Simulation summary

When tetragonal Ag2ZnGeTe4 (I-42m, no. 121) is calculated with DFT (PBEsol), the elastic modulus C33 is 64.63 GPa, the elastic modulus C44 is 22.60 GPa, the polycrystalline Poisson's ratio ν (Hill average) is 0.356, the longitudinal sound velocity vl (polycrystalline) is 3.397 km/s, the aggregate shear-wave velocity VS is 1.607 km/s and the ΘD (elastic) is 173.7 K. When tetragonal MoCu4Al3 (P4/mmm, no. 123) is calculated with hybrid DFT (HSE06), the elastic modulus C33 is 152.3 GPa, the elastic modulus C44 is 88.00 GPa, the polycrystalline Poisson's ratio ν (Hill average) is 0.345, the longitudinal sound velocity vl (polycrystalline) is 5.567 km/s, the aggregate shear-wave velocity VS is 2.711 km/s and the ΘD (elastic) is 382.7 K. When CsBaN3O6 (R3) is calculated with DFT (PBEsol), the elastic modulus C33 is 20.34 GPa, the elastic modulus C44 is 8.51 GPa, the polycrystalline Poisson's ratio ν (Hill average) is 0.347, the longitudinal sound velocity vl (polycrystalline) is 2.659 km/s, the aggregate shear-wave velocity VS is 1.287 km/s and the ΘD (elastic) is 162.0 K. We ran DFT (LDA) on MgNiP (P4/nmm) and found that its elastic modulus C33 is 215.0 GPa, its elastic modulus C44 is 66.90 GPa, its polycrystalline Poisson's ratio ν (Hill average) is 0.285, its longitudinal sound velocity vl (polycrystalline) is 6.615 km/s, its aggregate shear-wave velocity VS is 3.627 km/s and its ΘD (elastic) is 505.6 K. We ran DFT (PBEsol) on rhombohedral Ti3Mo3Sb2 (R32, no. 155) and found that its elastic modulus C33 is 297.5 GPa, its elastic modulus C44 is 102.4 GPa, its polycrystalline Poisson's ratio ν (Hill average) is 0.290, its longitudinal sound velocity vl (polycrystalline) is 6.009 km/s, its aggregate shear-wave velocity VS is 3.265 km/s and its ΘD (elastic) is 427.8 K. We ran hybrid DFT (HSE06) on hexagonal Ti4NiGaC2 (P-6m2, no. 187) and found that its elastic modulus C33 is 278.9 GPa, its elastic modulus C44 is 86.34 GPa, its polycrystalline Poisson's ratio ν (Hill average) is 0.258, its longitudinal sound velocity vl (polycrystalline) is 7.341 km/s, its aggregate shear-wave velocity VS is 4.193 km/s and its ΘD (elastic) is 593.8 K. We ran DFT (PBEsol) on tetragonal WCo2Al3 (P4/mmm, no. 123) and found that its elastic modulus C33 is 218.8 GPa, its elastic modulus C44 is 127.0 GPa, its polycrystalline Poisson's ratio ν (Hill average) is 0.297, its longitudinal sound velocity vl (polycrystalline) is 6.155 km/s, its aggregate shear-wave velocity VS is 3.306 km/s and its ΘD (elastic) is 472.9 K. We ran DFT (PBEsol) on hexagonal V4ZnAlC2 (P-6m2, no. 187) and found that its elastic modulus C33 is 303.7 GPa, its elastic modulus C44 is 121.0 GPa, its polycrystalline Poisson's ratio ν (Hill average) is 0.219, its longitudinal sound velocity vl (polycrystalline) is 7.762 km/s, its aggregate shear-wave velocity VS is 4.656 km/s and its ΘD (elastic) is 675.9 K. We ran DFT (PBEsol) on tetragonal CsLiS (P4/nmm, no. 129) and found that its elastic modulus C33 is 26.05 GPa, its elastic modulus C44 is 15.03 GPa, its polycrystalline Poisson's ratio ν (Hill average) is 0.223, its longitudinal sound velocity vl (polycrystalline) is 3.343 km/s, its aggregate shear-wave velocity VS is 1.995 km/s and its ΘD (elastic) is 225.1 K. We ran DFT (PBEsol) on trigonal Nb3Co2Cu (P-3m1, no. 164) and found that its elastic modulus C33 is 330.5 GPa, its elastic modulus C44 is 29.20 GPa, its polycrystalline Poisson's ratio ν (Hill average) is 0.375, its longitudinal sound velocity vl (polycrystalline) is 5.477 km/s, its aggregate shear-wave velocity VS is 2.446 km/s and its ΘD (elastic) is 341.3 K. When hexagonal Zn2CoSn (P63/mmc, no. 194) is calculated with DFT (PBEsol), the elastic modulus C33 is 187.0 GPa, the elastic modulus C44 is 39.48 GPa, the polycrystalline Poisson's ratio ν (Hill average) is 0.357, the longitudinal sound velocity vl (polycrystalline) is 4.404 km/s, the aggregate shear-wave velocity VS is 2.077 km/s and the ΘD (elastic) is 280.1 K. We ran DFT (PBEsol) on tetragonal Ca2RuGaN (P4/mmm, no. 123) and found that its elastic modulus C33 is 380.2 GPa, its elastic modulus C44 is 53.53 GPa, its polycrystalline Poisson's ratio ν (Hill average) is 0.258, its longitudinal sound velocity vl (polycrystalline) is 5.670 km/s, its aggregate shear-wave velocity VS is 3.239 km/s and its ΘD (elastic) is 407.8 K. When tetragonal IrPtCu (P4/nmm, no. 129) is calculated with hybrid DFT (HSE06), the elastic modulus C33 is 279.3 GPa, the elastic modulus C44 is 137.7 GPa, the polycrystalline Poisson's ratio ν (Hill average) is 0.280, the longitudinal sound velocity vl (polycrystalline) is 4.687 km/s, the aggregate shear-wave velocity VS is 2.590 km/s and the ΘD (elastic) is 359.1 K. We ran DFT (PBEsol) on tetragonal YZnNiGe2 (I-4m2, no. 119) and found that its elastic modulus C33 is 198.8 GPa, its elastic modulus C44 is 59.44 GPa, its isotropically averaged Drude plasma energy is 4.018 eV, its intraband plasma frequency ωp (E ∥ ab) is 4.290 eV, its Drude plasma frequency for light polarized along c is 3.411 eV and its ρ × λ (directional average) is 21.15 10⁻¹⁶ Ω m². When tetragonal HfPdNi2Ge2 (P4mm, no. 99) is calculated with DFT (PBEsol), the elastic modulus C33 is 244.5 GPa, the elastic modulus C44 is 20.41 GPa, the isotropically averaged Drude plasma energy is 3.332 eV, the intraband plasma frequency ωp (E ∥ ab) is 3.591 eV, the ρ × λ (directional average) is 11.47 10⁻¹⁶ Ω m² and the basal-plane ρλ is 10.10 10⁻¹⁶ Ω m². We ran DFT (PBEsol) on trigonal Sn3Bi2Se6 (P-31m, no. 162) and found that its elastic modulus C33 is 82.07 GPa, its elastic modulus C44 is 26.63 GPa, its maximum zone-centre vibrational frequency of the computational cell is 153.1 1/cm, its polycrystalline Poisson's ratio ν (Hill average) is 0.299, its longitudinal sound velocity vl (polycrystalline) is 3.154 km/s and its aggregate shear-wave velocity VS is 1.688 km/s.